DFT results

chlorine solute at the Σ9 (221)[1-10] coincidence-site-lattice symmetric tilt boundary in bcc molybdenum, 1 solute atom per 0.89 nm² by RPBE (remark: only its sign in r2SCAN was checked against measurements) => Rice-Wang change in cleavage work per impurity atom (negative when embrittling), impurity at its minimum-energy site on either cleaved surface -4.25 eV
aqueous W–O cleavage intermediate of WO<sub>2</sub>(OH)-OWO<sub>2</sub>OH (cluster model for WO<sub>3</sub>) with HBr as the attacking reagent, 3 further explicit waters, etchant at 1 mol/L, its parts already together, a path on which the metal first binds the new group; at this point: with the bond whole and a new group other than water on the metal by ωB97M-V/SMD//B3LYP-D4 => Wiberg bond order between the central W and the leaving O 0.25, intrinsic atomic orbital partial charge on the central tungsten atom 1.92 e, partial charge on the leaving oxygen from intrinsic atomic orbital analysis -0.83 e, Wiberg bond index of the newly formed W–Br bond 0.61
Y-Ta co-doped m-ZrO<sub>2</sub> (P21/c), 6.25 cat% Y and 6.25 cat% Ta, epitaxial constraint: polar phase (001), biaxial strain +2%, orientation of lowest energy for this phase, 1 SQS, Zr<sub>28</sub>Y<sub>2</sub>Ta<sub>2</sub>O<sub>64</sub> by r2SCAN+rVV10 => V/N<sub>cation</sub> 35.38 Å3, σ<sub>∥</sub> (mean in-plane stress, tensile positive) 0.0 GPa
CHOH* → HCO* + H* on Co/Si-terminated CoSi(100) by rev-vdW-DF2 (remark: not checked against measurements) => ΔE<sub>rxn</sub> (species adsorbed separately) -0.41 eV
gas-phase dissociative ionization e⁻ + (SiH2O)3 → H5O3Si3⁺ (SMILES O1[SiH]O[SiH2]O[SiH2]1) + H + 2 e⁻, parent molecule: cyclotrisiloxane by r2SCAN-D4//ωB97X-D3(BJ) (remark: not checked against measurements) => reaction threshold energy from thermochemistry at 0 K 10.71 eV
SiH2(NEt2)2 adsorbed on α-quartz SiO2(0001) with 9.7 geminal silanols per nm², 0.70 intact molecules per nm² by ωB97M-V//r2SCAN+rVV10 (remark: the same calculation in r2SCAN+rVV10 missed its lab check) => binding energy to the surface (negative if bound) -0.76 eV
gaseous SiMe2(NC4H8), name: dimethyl(pyrrolidino)silicon by ωB97M-V without VV10//ωB97X-D3(BJ) (remark: not checked against measurements) => isotropic static electronic polarizability 17.4 Å3
gaseous Ti2(C10H15N)2(NMe2)4 (C10H15N has SMILES [N-2]C12CC3CC(CC(C3)C1)C2), from the crystal with space group P21/c, 2 formula units per primitive cell by rev-vdW-DF2 => μ 0.00 D, average titanium–nitrogen bond length 1.930 Å, mean bridged Ti-Ti distance 2.805 Å